Computed values

When the H-decorated V_N near the interface between Si3N4 and the polar GaN surfaces (5.1 Å into the amorphous Si3N4 from interface 1, the Ga face, (0001), of GaN against Si3N4) is calculated with r²SCAN (remark: one site in one model; includes a wider rearrangement of the stack; its rebonding leaves an atom further out short of a bond; the passivant doesn't stay bonded at the defect; its depth differs with its charge; not checked against measurements), the binding energy (BE) relative to gas-phase atomic H (EF − E_VBM = 0 in GaN, positive means bound) is 3.99 eV.
We ran HSE06 on Al on Si's site with added H near the interface of nitrided SiO2 on the polar faces of 4H-SiC (0.5 Å into the 4H-SiC from interface 1, the Si face, (0001), of 4H-SiC against nitrided SiO2) (remark: one site in one model; its depth differs with its charge; not checked against measurements) and found that its Eb(H) at constant q = 0 (vs. free H atom, Eb > 0 means bound) is 4.46 eV, its binding energy with respect to free atomic hydrogen (positive when bound) for EF at the valence band edge of 4H-SiC is 4.46 eV and its energy released on binding a free H atom with the Fermi level in the middle of the 4H-SiC band gap is 3.09 eV.
When V_O with added H near the a-HfO2/a-InGaZnO4 interface (1.9 Å into the amorphous HfO2 from interface 1) is calculated with r²SCAN (remark: one site in one model; includes a wider rearrangement of the stack; a lower structure may be missing; the passivant doesn't stay bonded at the defect; not checked against measurements), the Eb(H) at EF = EV of a-InGaZnO4 (vs. free H atom, Eb > 0 means bound) is 5.08 eV, the binding energy Eb referenced to an isolated H atom, positive for a bound state, for the Fermi level at the middle of the amorphous InGaZnO4 band gap is 4.33 eV and the binding energy with respect to atomic H (positive = exothermic binding) at EF = EC of amorphous InGaZnO4 is 3.57 eV.